DFT results

At the r²SCAN ΔSCF on r²SCAN+rVV10 geometries level, a surface Hf atom (bonded to 5 O, and to F of the adsorbate; 0.9 Å below the adsorbate-free surface's top heavy atom; Hf-O 1.92 to 2.41 Å, Hf-adsorbate F 2.08 Å) beside reacted hexafluorobutadiene (split into C4F4 (on Hf and O) and 2 × F (on Hf)) on clean (001)-oriented monoclinic HfO2 surface (at a coverage of 0.95/nm²) (remark: its lab check passed, but had no case like this; the surface is metastable, as it has a lower form; other products may be lower; less sure for a transition metal in a compound) shows a Hf 4f7/2 chemical shift referenced to the substrate's own Hf 4f7/2 line of 0.32 eV, an initial-state term of ΔE_B(Hf 4f7/2) relative to the substrate line of 0.06 eV and a relaxation contribution to the Hf 4f7/2 chemical shift with respect to the substrate peak of 0.26 eV.